First-principles data

Within rev-vdW-DF2, MgSiSeS2 (Cmc21) is found to have a density of 2.99 g/cm³ and an energy above competing phases of 24 meV/atom.
Ac2AsP (R-3m) was studied in r2SCAN+rVV10, where its shear modulus equals 43 GPa and its Young's modulus equals 108 GPa.
Within HSE06, rubidium calcium tantalate (P2<sub>1</sub>/c) is found to have a theoretical band gap of 4.27 eV.
Within r2SCAN+U, AlO<sub>32</sub>W<sub>8</sub>Y<sub>7</sub> (Fmmm) is found to have an energy of formation of -2.86 eV per atom.